a free pair of neutral helium and germanium atoms (lowest-lying state found, central collision (b = 0), energy in the centre-of-mass frame) was studied in scalar-relativistic Hartree-Fock (remark: not checked against measurements), where its minimum internuclear distance at a collision energy of 1000 eV equals 0.2292 Å and its minimum internuclear distance at a collision energy of 3000 eV equals 0.1299 Å.
Interstitial H neighboring interstitial H in bromellite (BeO) (charge 0, atom: O with 4 Be at 1.61 to 1.72 Å, 1.8 Å from the defect) was studied in PBEsol ΔSCF on r2SCAN geometries (remark: such values missed their lab check), where its O 1s core-level shift relative to the perfect crystal equals -0.27 eV.
Within LAK on r2SCAN geometries, a Ga atom (bonded to 4 O at 1.82 to 1.90 Å) (the lower in coupling of 2 such) in underdense amorphous InGaZnO4 of density 5.53 g/cm³ (pristine, quenched model 7) (remark: such values missed their lab check; a learned potential made the glass) is found to have a NQCC C_Q for Ga-71 of -18.5 MHz.
the process that consumes Ir(CH2CHCH2)3(g) and 18 H2O(g) and evolves 9 CO2(g) and 51/2 H2(g) per atom of solid iridium deposited was studied in RPBE//rev-vdW-DF2 (remark: this method missed its lab check, putting depositions too far uphill), where its electronic contribution to the reaction energy equals 6.42 eV, its reaction free energy ΔG(T = 200 °C, pi = 1 bar for each gas) equals -5.95 eV, its reaction free energy ΔG(T = 300 °C, pi = 1 bar for each gas) equals -7.60 eV and its reaction free energy ΔG(T = 400 °C, pi = 1 bar for each gas) equals -9.31 eV.
A surface Co atom (bonded to H and 9 Co, and to Si of the adsorbate; 0.1 Å above the adsorbate-free surface's top heavy atom; one of 3 alike) beside reacted SiH4 (split into SiH3 (on Co) and H (on Co)) on bare (0001)-oriented cobalt surface (coverage 1.19 × 10¹⁴ cm⁻²) was studied in RPBE ΔSCF on r2SCAN+rVV10 geometries (remark: its lab check passed, but had no case like this; its calibration, in a metal, may not carry over; other products may be lower; about the mean of a spin-split line), where its Co 2p3/2 binding energy (referenced to the Fermi level, calibrated to one measured line) equals 778.32 eV.
Within ωB97M-V//r2SCAN+rVV10 with a CCSD(T) cluster correction, the etch step (*Si)2(*SiH)SiF + HF(g) + HF(g) → (*Si)2SiF2 + *SiH2 + HF(g) (HF breaking the Si-Si dimer bond, with a second HF as the proton's relay) on H-terminated Si(100)-(2×1), one H per dimer atom (simulation cell with a 1.18 nm² cross-section parallel to the surface) (remark: not checked against measurements; a better way to the gas may need less; other bonds change too; the product probably lies well above its usual form) is found to have an E_des(product) of 0.24 eV.
Within DFT-PBEsol, B2Ta3 in P4/mbm, tetragonal (remark: not checked against measurements) is found to have an a-axis Drude plasma energy squared of 19.0 eV² and a squared Drude plasma frequency (ħω_p)² along c of 30.8 eV².
the second transition state in the aqueous cleavage of the Si-N bond of Si(NH2)F2-NH2 (a cluster model of silicon nitride) by water (3 further explicit waters, in pure water, associative path; at this point: H transfer) was studied in B3LYP-D4/C-PCM, where its r(Si–N_leaving) equals 1.753 Å and its magnitude of the imaginary frequency ν‡ equals 329 1/cm.
Within ωB97M-V//PBE0-D3(BJ), the gas-phase reaction Al(C2H5)2(dmap) → Al(CH3N(CH2)CH2CH(CH3)O)(C2H5) + C2H6 (dmap: 1-dimethylamino-2-propoxide) (remark: not checked against measurements) is found to have a ΔHr(T = 298 K) of 95.9 kJ/mol.
A Ga atom (bonded to 5 O; to 4 O without the defect; 3.14 Å from the defect) at an O vacancy holding one H (charge -1; as H on metal; the missing O was bonded to 2 Ga and 1 Zn; nearest metals In at 1.8 Å, Zn at 2.1 Å, Ga at 2.7 Å, In at 3.0 Å and Ga at 3.1 Å) in amorphous In-Ga-Zn oxide (In:Ga:Zn = 1:1:2) was studied in HSE06 on r2SCAN geometries (remark: such values missed their lab check; a learned potential made the glass; it may ionize in a larger cell; metals trap two of the electrons, and in HSE06 such forms are almost never as stable as charge +1), where its NQCC C_Q for Ga-71 equals 17.7 MHz.
I/Ag(111) with 3.5 I atoms nm⁻² adsorbed on the originally clean surface (simulation cell with a 0.86 nm² cross-section parallel to the surface) was studied in RPBE//r2SCAN+rVV10 (remark: r2SCAN+rVV10 missed its lab check on level shifts), where its work function (WF) equals 4.73 eV and its ΔΦ relative to the unmodified surface equals 0.47 eV.
HBr/a-HfO2 with 6.7 surface OH groups per nm² (non-dissociative adsorption, θ = 0.84 nm⁻²) was studied in RPA@PBEsol//r2SCAN+rVV10 (remark: not checked against measurements; one small patch, and a learned potential made the glass; at best metastable, as a reacted form is lower in r2SCAN+rVV10), where its electronic adsorption energy ΔE_ads, exothermic negative equals -0.33 eV.
A Cl atom (in C2H6ClSi; bonded to Si, and to Ni of the surface) of reacted SiMe2Cl2 (split into C2H6ClSi (on Ni and Si) and Cl (on Si)) on bare, unpassivated NiSi(010) (space group No. 62, Pnma setting, b shortest) (coverage 0.89 × 10¹⁴ cm⁻²) was studied in RPBE ΔSCF on r2SCAN+rVV10 geometries (remark: its lab check passed, but had no case like this; the thin slab distorts; the surface is metastable, as it has a lower form; other products may be lower), where its Cl 2p3/2 binding energy (referenced to the Fermi level, calibrated to one measured line) equals 199.41 eV.
Glide on (11-22) with slip vector 1/3[-1-123] in Be in P63/mmc, hexagonal was studied in DFT-r2SCAN, where its slip vector magnitude equals 4.226 Å.
Interstitial Pt in MgO in Fm-3m, cubic (at the chemical-potential limit giving the lowest formation energy, Δμ(Pt) = 0 eV (elemental reference)) was studied in r2SCAN with HSE06 band edges (remark: a lower state may be missing; an unsure finite-size correction; not checked against measurements), where its charge-state +3 formation energy (EF at the VB maximum) equals 4.53 eV and its charge-state +2 formation energy (EF at the VB maximum) equals 5.28 eV.
Within DFT-HSE06, an O atom (bonded to 2 Ge at 1.75 Å with an angle of 120°; 5.1 Å into the amorphous GeO2 from the interface) in a stack of GeO2 on (110) germanium (remark: one small model of the interface) is found to have an O IAO charge (ground state) of -0.84 e.